First-principles data

According to r2SCAN, GdRh<sub>2</sub>P<sub>2</sub> (P4/nmm, #129) (remark: the magnetic order is undecided) has a maximum on-site magnetic moment of 7.06 μB, a spontaneous magnetization of 0.00 T, an absolute spin polarisation at the Fermi level of 0.0 % and a ferromagnetic stabilization energy relative to the lowest competing magnetic order of -3 meV per magnetic atom.

According to r²SCAN+U, Ni<sub>2</sub>Mn<sub>3</sub>F<sub>10</sub> (C2/m, #12) has a maximum on-site magnetic moment of 4.26 μB, a spontaneous magnetization of 0.69 T and a ferromagnetic stabilization energy relative to the lowest competing magnetic order of -22 meV per magnetic atom.

At the r2SCAN level, ZnCr<sub>2</sub>TeSe<sub>3</sub> (Imm2, #44) shows an E<sub>form</sub> of -0.75 eV per atom.

According to r2SCAN, RbLi6NbO6 (R-3m) has a magnetization M of 0.00 μ_B/atom.

According to PBE, TaRh (P4/mmm, #123) has a magnetization M of 0.00 μ_B/atom.

At the r2SCAN level, LiYbAs (P-62m, #189) shows a magnetization M of 0.00 μ_B/atom.

At the r2SCAN level, Nb<sub>2</sub>WB<sub>2</sub> (Cmmm, #65) shows a crystal density of 10.55 g/cm³, a ΔE vs. competing phases of 39 meV/atom, an atomisation energy per atom of 7.29 eV per atom and a density of states at the Fermi energy of 0.28 per eV per atom.

According to r²SCAN+U, NiMn2O4 (Imma) has a calculated direct band gap of 0.94 eV.

At the r²SCAN+U level, KCrNbF<sub>6</sub> (I-4m2, #119) (remark: the magnetic order is undecided) shows a magnetization M of 0.22 μ_B/atom.

According to r²SCAN+rVV10, NaNi2Se4 (C2/m) (remark: the magnetic order is undecided) has a maximum on-site magnetic moment of 0.46 μB, a spontaneous magnetization of 0.08 T, an absolute spin polarisation at the Fermi level of 94 % and a ferromagnetic stabilization energy relative to the lowest competing magnetic order of 3 meV per magnetic atom.

According to r²SCAN+rVV10, Cs<sub>2</sub>SiI<sub>6</sub> (Fm-3m, #225) has a crystal density of 4.78 g/cm³, a ΔE vs. competing phases of 56 meV/atom and an atomisation energy per atom of 2.64 eV per atom.

At the PBE level, K2SiH6 (P-3m1) shows an E<sub>form</sub> of -0.16 eV per atom.